Relaxed structures from a DFT study of these cases:
- tricarbonyl(trimethylenemethane)ruthenium adsorbed on a full inhibitor layer of 1,3-dimethylimidazol-2-ylidene (bound by IMe → C5H7N2* + ½ H2; 3.4 per nm²) on bare TiN(100)
- the reaction Ru(tmm)(CO)3 → Ru(tmm)(CO)2* + CO* (Ru(tmm)(CO)3 = tricarbonyl(trimethylenemethane)ruthenium) at a full inhibitor layer of 1,3-dimethylimidazol-2-ylidene (bound by IMe → C5H7N2* + ½ H2; 3.4 per nm²) on bare TiN(100)
- the reaction [C5H7N2]* + Ru(tmm)(CO)3 → [C5H7N2]Ru(tmm)(CO)2* + CO (Ru(tmm)(CO)3 = tricarbonyl(trimethylenemethane)ruthenium) at a full inhibitor layer of 1,3-dimethylimidazol-2-ylidene (bound by IMe → C5H7N2* + ½ H2; 3.4 per nm²) on bare TiN(100)
- tricarbonyl(trimethylenemethane)ruthenium adsorbed on a full inhibitor layer of 1,3-dimethylimidazol-2-ylidene (bound by IMe → C5H7N2* + ½ H2; 3.4 per nm²), less one molecule per cell, on bare TiN(100)
- the reaction Ru(tmm)(CO)3 → Ru(tmm)(CO)2* + CO* (Ru(tmm)(CO)3 = tricarbonyl(trimethylenemethane)ruthenium) at a full inhibitor layer of 1,3-dimethylimidazol-2-ylidene (bound by IMe → C5H7N2* + ½ H2; 3.4 per nm²), less one molecule per cell, on bare TiN(100)
- the reaction [C5H7N2]* + Ru(tmm)(CO)3 → [C5H7N2]Ru(tmm)(CO)2* + CO (Ru(tmm)(CO)3 = tricarbonyl(trimethylenemethane)ruthenium) at a full inhibitor layer of 1,3-dimethylimidazol-2-ylidene (bound by IMe → C5H7N2* + ½ H2; 3.4 per nm²), less one molecule per cell, on bare TiN(100)

They can include metastable forms and reference structures, such as a clean host or a free molecule. Learned potentials proposed many of the starting structures, and made any amorphous part.

A slab (C32H41N90O3RuTi80), relaxed in r2SCAN+rVV10 with the first 80 atoms held:
247
Lattice="13.3585 0 0 0 13.3585 0 0 0 27.5" pbc="T T F"
N 0 0 6
N 6.679 0 6
Ti 4.676 0.668 6
Ti 11.355 0.668 6
N 2.672 1.336 6
N 9.351 1.336 6
Ti 0.668 2.004 6
Ti 7.347 2.004 6
N 5.343 2.672 6
N 12.023 2.672 6
Ti 3.34 3.34 6
Ti 10.019 3.34 6
N 1.336 4.008 6
N 8.015 4.008 6
Ti 6.011 4.676 6
Ti 12.691 4.676 6
N 4.008 5.343 6
N 10.687 5.343 6
Ti 2.004 6.011 6
Ti 8.683 6.011 6
N 0 6.679 6
N 6.679 6.679 6
Ti 4.676 7.347 6
Ti 11.355 7.347 6
N 2.672 8.015 6
N 9.351 8.015 6
Ti 0.668 8.683 6
Ti 7.347 8.683 6
N 5.343 9.351 6
N 12.023 9.351 6
Ti 3.34 10.019 6
Ti 10.019 10.019 6
N 1.336 10.687 6
N 8.015 10.687 6
Ti 6.011 11.355 6
Ti 12.691 11.355 6
N 4.008 12.023 6
N 10.687 12.023 6
Ti 2.004 12.691 6
Ti 8.683 12.691 6
Ti 0 0 8.112
Ti 6.679 0 8.112
N 4.676 0.668 8.112
N 11.355 0.668 8.112
Ti 2.672 1.336 8.112
Ti 9.351 1.336 8.112
N 0.668 2.004 8.112
N 7.347 2.004 8.112
Ti 5.343 2.672 8.112
Ti 12.023 2.672 8.112
N 3.34 3.34 8.112
N 10.019 3.34 8.112
Ti 1.336 4.008 8.112
Ti 8.015 4.008 8.112
N 6.011 4.676 8.112
N 12.691 4.676 8.112
Ti 4.008 5.343 8.112
Ti 10.687 5.343 8.112
N 2.004 6.011 8.112
N 8.683 6.011 8.112
Ti 0 6.679 8.112
Ti 6.679 6.679 8.112
N 4.676 7.347 8.112
N 11.355 7.347 8.112
Ti 2.672 8.015 8.112
Ti 9.351 8.015 8.112
N 0.668 8.683 8.112
N 7.347 8.683 8.112
Ti 5.343 9.351 8.112
Ti 12.023 9.351 8.112
N 3.34 10.019 8.112
N 10.019 10.019 8.112
Ti 1.336 10.687 8.112
Ti 8.015 10.687 8.112
N 6.011 11.355 8.112
N 12.691 11.355 8.112
Ti 4.008 12.023 8.112
Ti 10.687 12.023 8.112
N 2.004 12.691 8.112
N 8.683 12.691 8.112
N 0.007 0.005 10.248
N 6.685 0.005 10.245
Ti 4.697 0.655 10.24
Ti 11.378 0.66 10.25
N 2.671 1.333 10.25
Ti 0.648 2.011 10.25
N 12.015 2.666 10.249
Ti 3.351 3.364 10.238
N 1.335 3.999 10.239
N 8.014 3.999 10.22
Ti 12.696 4.641 10.223
N 4.011 5.34 10.23
Ti 2.007 5.976 10.222
Ti 8.663 5.976 10.242
N 0.001 6.68 10.232
Ti 4.667 7.314 10.225
Ti 11.344 7.342 10.218
N 2.676 8.014 10.234
N 9.351 8.016 10.234
Ti 0.688 8.714 10.228
Ti 7.368 8.713 10.227
N 5.345 9.35 10.237
N 12.024 9.356 10.229
Ti 3.338 10.056 10.222
Ti 10.016 10.061 10.225
N 1.336 10.689 10.241
N 8.014 10.694 10.231
Ti 6.019 11.379 10.231
Ti 12.703 11.377 10.244
N 4.008 12.03 10.244
N 10.691 12.033 10.241
Ti 8.67 12.674 10.241
N 9.349 1.336 10.252
Ti 7.323 2.021 10.265
N 5.334 2.664 10.26
Ti 10.018 3.349 10.26
Ti 6.011 4.642 10.26
N 10.685 5.342 10.255
N 6.679 6.678 10.251
Ti 1.99 12.664 10.254
Ti 2.665 1.329 12.23
Ti 9.356 1.335 12.234
Ti 6.678 6.694 12.237
Ti 13.355 6.686 12.206
Ti 2.675 8.005 12.216
Ti 9.353 8.019 12.221
Ti 5.352 9.342 12.212
Ti 12.031 9.344 12.209
N 7.336 1.958 12.343
N 3.311 3.329 12.317
N 5.983 4.691 12.33
N 12.681 4.707 12.313
Ti 10.683 5.366 12.266
N 1.994 6.029 12.343
N 3.362 9.988 12.313
N 6.007 11.343 12.315
N 12.694 11.329 12.339
N 8.702 12.705 12.322
N 4.664 0.659 12.371
N 11.341 0.68 12.356
N 0.681 2.003 12.363
Ti 12.022 2.697 12.404
N 10.035 3.341 12.371
Ti 1.323 4.012 12.41
Ti 7.997 4.013 12.408
Ti 4.016 5.346 12.373
N 8.694 6.057 12.36
N 4.681 7.356 12.368
N 11.361 7.359 12.375
N 0.669 8.665 12.37
N 7.347 8.678 12.376
N 10.033 10.01 12.351
Ti 1.358 10.67 12.385
Ti 8.02 10.689 12.366
Ti 4.003 12.003 12.421
Ti 10.701 12.02 12.414
N 2.012 12.696 12.367
Ti 6.678 13.357 12.433
Ti 13.343 13.354 12.394
Ti 5.335 2.677 12.454
C 7.762 3.955 14.418
H 10.286 1.197 14.618
C 4.929 2.741 14.639
C 12.26 2.931 14.641
C 1.076 4.21 14.606
C 4.117 5.132 14.588
C 1.707 10.586 14.618
C 7.93 10.937 14.578
C 4.002 11.644 14.625
C 10.843 12.024 14.628
C 6.918 13.244 14.637
C 13.087 13.172 14.617
H 8.533 8.226 14.687
H 12.491 9.977 14.652
H 2.496 0.218 14.84
H 4.109 2.028 14.799
H 0.98 5.288 14.802
H 3.939 7.9 14.754
H 4.865 10.994 14.823
H 7.614 0.691 14.912
H 1.658 1.795 14.877
H 2.259 7.289 14.867
H 10.08 9.101 14.858
H 10.758 10.998 14.993
H 9.977 12.545 15.046
H 5.973 0.116 15.138
O 10.659 5.883 15.088
H 13.115 8.372 15.141
H 5.773 2.375 15.227
H 1.968 3.888 15.153
N 4.506 4.01 15.247
N 2.838 10.998 15.249
N 7.438 12.012 15.244
H 4.194 12.561 15.194
N 13.295 3.561 15.255
C 9.118 8.889 15.33
N 12.04 12.59 15.254
C 1.828 0.861 15.413
C 3.236 7.33 15.362
C 13.02 9.422 15.429
C 10.232 1.791 15.53
H 9.398 2.485 15.49
N 0.565 0.185 15.624
O 7.573 3.877 15.587
N 3.743 5.991 15.577
N 0.954 10.041 15.618
N 8.385 10.112 15.561
N 11.486 2.496 15.675
C 9.754 5.772 15.803
O 6.345 7.61 16.014
C 7.084 6.768 16.301
H 3.122 7.83 16.321
H 9.277 8.382 16.279
H 2.283 1.084 16.378
H 10.102 1.108 16.369
H 12.445 9.498 16.352
C 13.165 3.511 16.627
C 4.368 4.171 16.609
C 2.782 10.719 16.6
C 7.579 11.851 16.607
C 12.232 12.594 16.624
C 3.886 5.421 16.821
C 1.593 10.114 16.836
C 8.181 10.653 16.811
C 12.023 2.835 16.894
C 0.064 13.196 16.857
Ru 8.297 5.492 16.961
H 4.64 3.391 17.297
H 0.548 3.946 17.276
H 3.592 10.976 17.26
H 11.499 12.179 17.295
H 7.237 12.6 17.3
H 3.664 5.956 17.728
H 1.143 9.752 17.745
H 8.462 10.136 17.713
H 0.59 0.052 17.771
H 11.566 2.541 17.822
H 9.069 3.187 18.456
C 9.369 4.23 18.482
H 10.43 4.429 18.546
H 6.724 3.935 18.738
C 7.077 4.96 18.767
C 8.874 6.563 18.76
H 9.929 6.799 18.831
C 8.462 5.2 19
H 8.198 7.36 19.049
H 6.353 5.71 19.059

A slab (C32H41N90O3RuTi80), relaxed in r2SCAN+rVV10 with the first 80 atoms held:
247
Lattice="13.3585 0 0 0 13.3585 0 0 0 27.5" pbc="T T F"
N 0 0 6
N 6.679 0 6
Ti 4.676 0.668 6
Ti 11.355 0.668 6
N 2.672 1.336 6
N 9.351 1.336 6
Ti 0.668 2.004 6
Ti 7.347 2.004 6
N 5.343 2.672 6
N 12.023 2.672 6
Ti 3.34 3.34 6
Ti 10.019 3.34 6
N 1.336 4.008 6
N 8.015 4.008 6
Ti 6.011 4.676 6
Ti 12.691 4.676 6
N 4.008 5.343 6
N 10.687 5.343 6
Ti 2.004 6.011 6
Ti 8.683 6.011 6
N 0 6.679 6
N 6.679 6.679 6
Ti 4.676 7.347 6
Ti 11.355 7.347 6
N 2.672 8.015 6
N 9.351 8.015 6
Ti 0.668 8.683 6
Ti 7.347 8.683 6
N 5.343 9.351 6
N 12.023 9.351 6
Ti 3.34 10.019 6
Ti 10.019 10.019 6
N 1.336 10.687 6
N 8.015 10.687 6
Ti 6.011 11.355 6
Ti 12.691 11.355 6
N 4.008 12.023 6
N 10.687 12.023 6
Ti 2.004 12.691 6
Ti 8.683 12.691 6
Ti 0 0 8.112
Ti 6.679 0 8.112
N 4.676 0.668 8.112
N 11.355 0.668 8.112
Ti 2.672 1.336 8.112
Ti 9.351 1.336 8.112
N 0.668 2.004 8.112
N 7.347 2.004 8.112
Ti 5.343 2.672 8.112
Ti 12.023 2.672 8.112
N 3.34 3.34 8.112
N 10.019 3.34 8.112
Ti 1.336 4.008 8.112
Ti 8.015 4.008 8.112
N 6.011 4.676 8.112
N 12.691 4.676 8.112
Ti 4.008 5.343 8.112
Ti 10.687 5.343 8.112
N 2.004 6.011 8.112
N 8.683 6.011 8.112
Ti 0 6.679 8.112
Ti 6.679 6.679 8.112
N 4.676 7.347 8.112
N 11.355 7.347 8.112
Ti 2.672 8.015 8.112
Ti 9.351 8.015 8.112
N 0.668 8.683 8.112
N 7.347 8.683 8.112
Ti 5.343 9.351 8.112
Ti 12.023 9.351 8.112
N 3.34 10.019 8.112
N 10.019 10.019 8.112
Ti 1.336 10.687 8.112
Ti 8.015 10.687 8.112
N 6.011 11.355 8.112
N 12.691 11.355 8.112
Ti 4.008 12.023 8.112
Ti 10.687 12.023 8.112
N 2.004 12.691 8.112
N 8.683 12.691 8.112
Ti 4.691 0.659 10.245
Ti 11.376 0.652 10.246
N 9.35 1.338 10.243
Ti 7.309 1.986 10.232
N 12.022 2.664 10.25
Ti 3.355 3.356 10.246
Ti 10.06 3.36 10.246
N 1.334 3.998 10.243
N 8.013 3.999 10.246
Ti 5.975 4.654 10.225
Ti 12.679 4.654 10.242
N 4.004 5.339 10.232
N 10.689 5.341 10.213
Ti 2.015 5.968 10.227
Ti 8.701 6.003 10.239
N 0.004 6.68 10.24
N 6.681 6.679 10.237
Ti 4.66 7.32 10.221
Ti 11.337 7.315 10.243
N 2.672 8.014 10.236
N 9.353 8.022 10.239
Ti 0.684 8.715 10.227
Ti 7.364 8.714 10.222
N 5.344 9.354 10.236
N 12.023 9.352 10.235
Ti 3.336 10.057 10.22
Ti 10.017 10.052 10.232
N 1.335 10.69 10.241
N 8.013 10.691 10.235
Ti 6.019 11.393 10.238
Ti 12.703 11.382 10.24
N 4.006 12.031 10.246
N 10.69 12.029 10.241
Ti 8.673 12.665 10.237
N 0.007 0.007 10.251
N 6.684 0.003 10.251
N 2.668 1.333 10.254
Ti 0.645 2.016 10.254
N 5.334 2.664 10.252
Ti 1.99 12.665 10.255
Ti 2.667 1.332 12.24
Ti 9.353 1.345 12.22
Ti 8.008 4.009 12.225
Ti 0.007 6.685 12.215
Ti 6.683 6.683 12.216
Ti 2.678 8.009 12.219
Ti 9.343 8.024 12.233
Ti 5.35 9.343 12.21
Ti 12.031 9.345 12.22
N 11.336 0.679 12.348
N 3.322 3.326 12.341
N 6.03 4.681 12.33
N 12.703 4.693 12.304
Ti 10.67 5.364 12.341
N 1.998 6.025 12.348
N 3.361 9.991 12.309
N 6.004 11.347 12.32
N 12.691 11.334 12.338
N 8.698 12.703 12.318
N 4.667 0.664 12.381
N 0.677 2.002 12.368
N 7.354 2.015 12.374
Ti 5.341 2.686 12.446
Ti 12.028 2.684 12.402
N 9.998 3.326 12.361
Ti 1.319 4.012 12.436
Ti 4.012 5.352 12.375
N 8.648 6.023 12.376
N 4.682 7.359 12.365
N 11.367 7.383 12.366
N 0.671 8.666 12.366
N 7.342 8.675 12.368
N 10.028 10.009 12.358
Ti 1.355 10.673 12.389
Ti 8.016 10.682 12.376
Ti 4.001 12.007 12.429
Ti 10.691 12.021 12.421
N 2.009 12.698 12.367
Ti 13.34 13.348 12.404
Ti 6.679 13.351 12.439
C 10.735 5.61 14.466
C 12.202 2.962 14.625
C 1.046 4.196 14.634
C 4.132 5.171 14.585
H 12.44 10.022 14.647
C 1.687 10.604 14.603
C 7.882 10.867 14.587
C 3.985 11.65 14.623
C 10.799 12.064 14.629
C 6.941 13.208 14.64
C 13.055 13.198 14.621
H 10.154 1.261 14.656
C 5.203 2.882 14.655
H 2.205 7.197 14.699
H 9.743 8.841 14.691
H 1.636 1.798 14.817
H 0.995 5.274 14.845
H 4.839 10.989 14.824
H 2.484 0.229 14.942
H 7.684 0.613 14.91
H 3.793 8 14.913
H 4.616 2.028 15.021
H 8.192 7.988 14.972
H 10.692 11.048 15.023
H 9.929 12.605 15.016
H 6.205 2.77 15.089
H 13.079 8.41 15.117
H 6.018 0.133 15.155
H 9.281 2.745 15.157
H 1.916 3.834 15.194
N 2.81 11.025 15.241
N 7.397 11.949 15.246
H 4.193 12.566 15.188
N 13.215 3.607 15.259
N 4.611 4.089 15.251
N 11.988 12.646 15.257
C 1.785 0.908 15.43
C 10.048 2.016 15.435
C 3.077 7.302 15.354
C 8.896 8.72 15.375
C 12.982 9.459 15.409
N 0.512 0.246 15.632
N 11.329 2.657 15.627
O 10.787 5.901 15.571
N 3.687 6.004 15.567
N 8.257 10.007 15.577
N 0.92 10.075 15.598
H 2.736 7.696 16.309
H 9.284 8.36 16.326
H 12.418 9.507 16.349
H 2.188 1.211 16.396
H 9.753 1.512 16.355
C 12.969 3.706 16.614
C 4.451 4.246 16.613
C 2.733 10.766 16.596
C 7.472 11.763 16.612
C 12.147 12.706 16.628
C 11.777 3.109 16.848
C 3.867 5.452 16.816
C 1.542 10.164 16.825
C 8.016 10.539 16.825
C 13.336 13.311 16.866
H 4.775 3.494 17.311
H 0.29 4.217 17.275
H 3.533 11.032 17.265
H 11.402 12.308 17.297
H 7.132 12.515 17.302
H 3.554 5.954 17.715
H 1.065 9.81 17.725
H 8.262 10.008 17.729
H 0.481 0.198 17.785
H 11.213 2.976 17.754
O 0.772 6.714 17.932
C 13.191 7.335 18.227
O 9.567 6.32 18.331
C 10.413 7.104 18.436
Ru 11.741 8.383 18.762
H 12.798 11.058 19.107
H 10.307 10.856 19.183
C 12.853 10.137 19.679
C 10.43 9.941 19.753
H 0.467 9.895 20.093
H 9.535 9.549 20.221
C 11.691 9.684 20.372
C 11.819 8.366 20.938
H 12.778 8.061 21.337
H 10.951 7.909 21.398

A slab (C32H41N90O3RuTi80), relaxed in r2SCAN+rVV10 with the first 80 atoms held:
247
Lattice="13.3585 0 0 0 13.3585 0 0 0 27.5" pbc="T T F"
N 0 0 6
N 6.679 0 6
Ti 4.676 0.668 6
Ti 11.355 0.668 6
N 2.672 1.336 6
N 9.351 1.336 6
Ti 0.668 2.004 6
Ti 7.347 2.004 6
N 5.343 2.672 6
N 12.023 2.672 6
Ti 3.34 3.34 6
Ti 10.019 3.34 6
N 1.336 4.008 6
N 8.015 4.008 6
Ti 6.011 4.676 6
Ti 12.691 4.676 6
N 4.008 5.343 6
N 10.687 5.343 6
Ti 2.004 6.011 6
Ti 8.683 6.011 6
N 0 6.679 6
N 6.679 6.679 6
Ti 4.676 7.347 6
Ti 11.355 7.347 6
N 2.672 8.015 6
N 9.351 8.015 6
Ti 0.668 8.683 6
Ti 7.347 8.683 6
N 5.343 9.351 6
N 12.023 9.351 6
Ti 3.34 10.019 6
Ti 10.019 10.019 6
N 1.336 10.687 6
N 8.015 10.687 6
Ti 6.011 11.355 6
Ti 12.691 11.355 6
N 4.008 12.023 6
N 10.687 12.023 6
Ti 2.004 12.691 6
Ti 8.683 12.691 6
Ti 0 0 8.112
Ti 6.679 0 8.112
N 4.676 0.668 8.112
N 11.355 0.668 8.112
Ti 2.672 1.336 8.112
Ti 9.351 1.336 8.112
N 0.668 2.004 8.112
N 7.347 2.004 8.112
Ti 5.343 2.672 8.112
Ti 12.023 2.672 8.112
N 3.34 3.34 8.112
N 10.019 3.34 8.112
Ti 1.336 4.008 8.112
Ti 8.015 4.008 8.112
N 6.011 4.676 8.112
N 12.691 4.676 8.112
Ti 4.008 5.343 8.112
Ti 10.687 5.343 8.112
N 2.004 6.011 8.112
N 8.683 6.011 8.112
Ti 0 6.679 8.112
Ti 6.679 6.679 8.112
N 4.676 7.347 8.112
N 11.355 7.347 8.112
Ti 2.672 8.015 8.112
Ti 9.351 8.015 8.112
N 0.668 8.683 8.112
N 7.347 8.683 8.112
Ti 5.343 9.351 8.112
Ti 12.023 9.351 8.112
N 3.34 10.019 8.112
N 10.019 10.019 8.112
Ti 1.336 10.687 8.112
Ti 8.015 10.687 8.112
N 6.011 11.355 8.112
N 12.691 11.355 8.112
Ti 4.008 12.023 8.112
Ti 10.687 12.023 8.112
N 2.004 12.691 8.112
N 8.683 12.691 8.112
N 0.006 0.008 10.248
Ti 4.69 0.658 10.247
Ti 11.375 0.652 10.247
N 9.35 1.338 10.244
Ti 7.31 1.983 10.235
N 12.022 2.665 10.249
Ti 3.356 3.355 10.245
Ti 10.06 3.362 10.248
N 1.335 3.998 10.242
N 8.013 3.998 10.245
Ti 5.975 4.653 10.224
Ti 12.679 4.656 10.243
N 4.005 5.339 10.23
N 10.69 5.341 10.213
Ti 2.016 5.968 10.227
Ti 8.703 6.002 10.239
N 0.005 6.68 10.239
N 6.681 6.679 10.235
Ti 4.66 7.321 10.22
Ti 11.338 7.314 10.24
N 2.671 8.014 10.233
N 9.354 8.022 10.239
Ti 0.683 8.714 10.226
Ti 7.364 8.715 10.221
N 5.344 9.355 10.234
N 12.022 9.351 10.234
Ti 3.335 10.057 10.22
Ti 10.016 10.053 10.237
N 1.334 10.69 10.236
N 8.013 10.691 10.24
Ti 6.022 11.392 10.246
Ti 12.701 11.382 10.239
N 4.006 12.031 10.246
N 10.69 12.029 10.242
Ti 8.674 12.664 10.241
N 6.684 0.001 10.255
N 2.668 1.333 10.252
Ti 0.645 2.017 10.254
N 5.335 2.662 10.252
Ti 1.988 12.666 10.254
Ti 2.668 1.331 12.237
Ti 9.355 1.341 12.221
Ti 8.007 4.008 12.223
Ti 0.008 6.684 12.213
Ti 6.682 6.68 12.21
Ti 2.679 8.008 12.213
Ti 9.343 8.021 12.226
Ti 5.351 9.346 12.205
Ti 12.024 9.345 12.218
N 3.325 3.326 12.343
N 6.031 4.681 12.329
N 12.708 4.696 12.307
N 3.357 9.988 12.31
N 6 11.345 12.329
N 12.689 11.334 12.339
N 8.699 12.7 12.326
N 4.664 0.663 12.386
N 11.335 0.682 12.351
N 0.677 2.002 12.365
N 7.357 2.012 12.382
Ti 5.343 2.686 12.438
Ti 12.031 2.692 12.396
N 10 3.326 12.356
Ti 1.327 4.01 12.423
Ti 4.011 5.348 12.368
Ti 10.668 5.369 12.354
N 2 6.027 12.355
N 8.643 6.025 12.374
N 4.683 7.359 12.365
N 11.37 7.383 12.365
N 0.669 8.665 12.364
N 7.344 8.676 12.362
N 10.032 10.005 12.376
Ti 1.346 10.669 12.374
Ti 8.038 10.685 12.379
Ti 3.989 12.007 12.42
Ti 10.694 12.023 12.422
N 2.005 12.698 12.365
Ti 6.67 13.35 12.43
Ti 13.336 13.351 12.396
C 10.614 5.626 14.463
C 12.222 3.002 14.617
C 1.103 4.166 14.633
C 4.191 5.189 14.585
H 12.377 10.014 14.645
C 1.642 10.597 14.596
C 7.709 10.796 14.622
C 3.94 11.624 14.619
C 10.786 12.078 14.639
C 13.045 13.207 14.615
H 1.64 1.76 14.726
C 5.226 2.884 14.657
C 6.924 13.176 14.658
H 9.414 2.916 14.811
H 1.066 5.244 14.846
H 2.311 7.233 14.752
H 3.905 8.038 14.839
H 9.204 8.606 14.847
H 4.75 10.899 14.768
H 7.828 0.398 14.883
H 10.065 1.253 14.87
H 7.634 7.757 14.882
H 2.506 0.217 14.979
H 4.577 2.073 15.019
H 13.075 8.405 15.006
H 10.661 11.063 15.036
H 9.919 12.632 15.021
H 6.218 2.706 15.093
H 6.096 0.288 15.197
H 1.976 3.787 15.178
N 2.75 11.037 15.245
N 7.096 11.843 15.233
H 4.215 12.505 15.212
N 13.267 3.587 15.26
N 4.719 4.131 15.253
N 11.987 12.651 15.262
C 1.785 0.916 15.402
C 10.003 2.208 15.397
C 3.219 7.358 15.35
C 8.269 8.479 15.399
C 12.943 9.426 15.371
N 7.62 9.77 15.522
N 0.513 0.257 15.617
N 11.334 2.73 15.614
O 10.53 5.919 15.573
N 3.842 6.067 15.569
N 0.864 10.071 15.584
H 2.943 7.792 16.31
H 12.386 9.414 16.304
H 2.157 1.295 16.354
H 9.525 2.048 16.359
H 8.514 8.106 16.392
C 6.591 11.472 16.471
C 13.03 3.666 16.617
C 4.694 4.349 16.616
C 2.654 10.794 16.603
C 12.165 12.71 16.632
C 6.903 10.134 16.65
C 11.807 3.129 16.843
C 4.141 5.569 16.82
C 1.463 10.186 16.818
H 5.833 12.065 16.947
C 13.353 13.32 16.856
H 7.947 0.566 17.127
H 5.074 3.62 17.311
H 0.391 4.101 17.289
H 6.428 9.386 17.261
H 3.434 11.081 17.287
H 11.44 12.3 17.312
H 9.662 0.274 17.728
H 11.238 2.998 17.748
H 3.94 6.119 17.723
O 10.537 9.818 17.735
H 0.981 9.855 17.723
H 0.509 0.208 17.769
C 8.599 0.137 17.879
C 9.575 10.418 17.948
Ru 8.045 11.373 18.467
H 6.023 0.099 18.649
C 8.11 13.314 19.204
C 6.725 13.002 19.338
C 7.392 10.005 19.577
H 10.046 12.652 19.94
C 8.974 12.539 20.052
O 7 9.217 20.32
H 6.338 12.772 20.323
H 8.633 12.286 21.049
